Calculated properties

r²SCAN run on a-In-Zn-O (cation ratio In:Zn = 2:1), In atom (bonded to 6 O at 2.08 to 2.32 Å), pristine structure from quench run 8 (remark: such values missed their lab check, which had only other elements; a learned potential made the glass) finished: quadrupole coupling C_Q of ¹¹⁵In = -86 MHz, field-gradient asymmetry η = 0.61